Calculated properties

formula, space group, case, method, remark, result, measured
Mn6BGe2, P-62m, -, MACE-MPA-0 (machine-learned potential), -, V/N 12 Å³/atom, -
LaZn2In, -, "(001)-oriented film, ≈8-Å-thick layer with the outermost In substituted by Sn, indices in the ordered crystal's lattice basis", DFT-PBEsol, -, calculated band gap Eg 0.0 eV, -
BaRuIrAs2, -, "(100)-oriented film, ≈8 Å thick, Ru → Co substitution at the outermost Ru sites", DFT-HSE06, -, density of states N(E) averaged over approximately EF ± 0.2 eV 0.229 states/eV per atom; spin polarization around the Fermi energy 8.19 %; maximum local spin moment 1.938 Bohr magnetons, -
Au5Cu, -, "(010) film, about 8 Å thick ({11-20} on the underlying hexagonal axes)", DFT-HSE06, -, density of states N(E) averaged over approximately EF ± 0.2 eV 0.274 states/eV per atom, -
LiC2HO2, P-1, "(0 1 0) surface, film thickness 14.1 Å", DFT-r2SCAN, -, calculated band gap Eg 3.4 eV, -
Pb2HgS3, C2/m, -, SCAN+rVV10, -, CBM effective mass 0.20 m_0, -
RbTe, P-62m, "neutral V(Rb) center (site 1 of 2), supercell of 36 atoms", HISS, doubtful, net spin magnetization integrated over the cell 1 Bohr magnetons, -
ZrNi3Ge2, P63/mmc, -, DFT-PBEsol, -, density of states N(E) averaged over approximately EF ± 0.4 eV 0.643 states/eV per atom, -
B-tantalum(V) oxide, -, "(0 0 1) surface, film thickness 10.7 Å", DFT-PBEsol, -, E_surf 1.7 J/m2, -
SrYGa4, I-4m2, -, MACE-MPA-0 (machine-learned potential), -, Hill-averaged shear modulus GH 35.86 GPa; Young's modulus (Voigt–Reuss–Hill average) 88.88 GPa; C11 92.43 GPa; C12 40.03 GPa; C13 32.07 GPa; C33 119.6 GPa, -
YNiCuSi2, I-4m2, "(1 0 0) surface, film thickness 5.9 Å", r2SCAN+rVV10, -, work function 4.3 eV, -
InAu3Sn, Pmmn, -, SevenNet-l3i5 (machine-learned potential), -, ΔEf -0.2 eV per atom, -
Fe4NiAl5, P4/mmm, "(1 1 0) surface, film thickness 6.1 Å", BEEF-vdW, doubtful: it includes the strain energy of another functional's geometry, E_surf 2.1 J/m2, -
Li3BrI2, Imm2, -, DFT-PBEsol, -, Hill-averaged shear modulus GH 5.30 GPa; Young's modulus (Voigt–Reuss–Hill average) 14.43 GPa; Poisson's ratio νH in the Hill approximation 0.362; polycrystalline longitudinal sound velocity 2.701 km/s; shear sound speed (polycrystalline) 1.254 km/s, -
La8Ni6CO15, C2/m, -, DFT (LDA), -, density of states N(E) averaged over approximately EF ± 0.4 eV 0.493 states/eV per atom; spin polarization around the Fermi energy -19.90 %; maximum local spin moment 0.378 Bohr magnetons, -
Ni5SiSe2, -, "neutral V(Se) center in a sheet, supercell of 32 atoms", r2SCAN+rVV10, doubtful, work function 5.0 eV, -
Nb4VN5, P-6m2, "neutral H(i) center, 40-atom supercell, referenced to the pure elements", MACE-MPA-0 (machine-learned potential), -, formation enthalpy 0.4 eV, -
Y6NiSn2, P-62m, "neutral Ni(Sn) center, supercell of 27 atoms", DFT-PBEsol, doubtful, net spin magnetization integrated over the cell 1.95 Bohr magnetons, -
orthorhombic dichromium boride, -, "(0 1 0) surface, film thickness 3.6 Å", DFT-r2SCAN, -, work function 4.1 eV, Cr2B (Fddd): work function = 2.46 eV (extrapolated to 0 K from linear high-temperature dependence)
HgZn3Te4, Pm, "neutral Te vacancy (site 3 of 4), 32-atom cell, from the pure elements", DFT-r2SCAN, -, formation enthalpy 2.0 eV, -
ThCl4, I41/a, -, DFT-PBEsol, -, calculated band gap Eg 3.7 eV, -
KIBr2, R-3m, -, DFT-PBEsol, -, C11 8.14 GPa; C12 6.72 GPa; C13 8.52 GPa; C33 21.78 GPa; C44 0.17 GPa, -
SrAg2In5, Immm, -, DFT-r2SCAN, -, ΔEf -0.3 eV per atom, -
Sr2InSn, Fm-3m, "neutral In(Sn) center, supercell of 32 atoms", DFT-r2SCAN, -, density of states N(E) averaged over approximately EF ± 0.4 eV 0.538 states/eV per atom, -